First-principles data

tetragonal Sr4CuAuBi2 (P4/mmm), periodic 1/1 multilayer / PBEsol+D3(BJ) / calculated bandgap energy: 0.00 eV
PbSnSe2, 2D form / HSE06 / calculated bandgap energy: 1.18 eV
orthorhombic ordered SrGe0.25Si0.75 (Pmm2) / SCAN / calculated bandgap energy: 0.00 eV
Sc4Co3Ga (P4/mmm) / PBEsol / calculated bandgap energy: 0.00 eV
NbNiPd (Pmmn), 2 + 2 superlattice / r2SCAN / calculated bandgap energy: 0.00 eV
HfInN2 (P4/nmm), 4 + 4 superlattice / HSE06 / calculated bandgap energy: 0.00 eV
monoclinic SrSbO2Br (P2_1/m) / DD-RSH-CAM / calculated bandgap energy: 5.32 eV
monoclinic MgCdZnHgSe4 (Pm), periodic 2/2 multilayer / HSE06 / calculated bandgap energy: 1.47 eV